Simulation summary

compound & case & method & remark & result \\
\hline
adlayer of IrCp on Ir(100) & 1.19 nm² of surface per periodic cell & rev-vdW-DF2 & not checked against measurements; a forced packing, past saturation & mean formation energy per adsorbate (5.0 per nm², against Ir(s), CH4(g) and H2(g)) 5.74 eV \\
an adlayer of atomic Cl on Rh(100) & 1.16 nm² cell & optB88-vdW//rev-vdW-DF2 & - & mean formation energy per adsorbate (10.3 per nm², against Cl2(g)) -1.77 eV; mean formation energy per adsorbate (13.8 per nm², against Cl2(g)) -1.08 eV \\
acac adlayer on the Al-terminated (10$\bar{1}$1) surface of Ni$_2$Al$_3$ & 1.93 nm² cell, acac: acetylacetonate & r2SCAN+rVV10//rev-vdW-DF2 & not checked against measurements; at best metastable in rev-vdW-DF2; a forced packing, past saturation & mean formation energy per adsorbate (4.1 per nm², against CH4(g), H2O(g) and H2(g)) 3.91 eV \\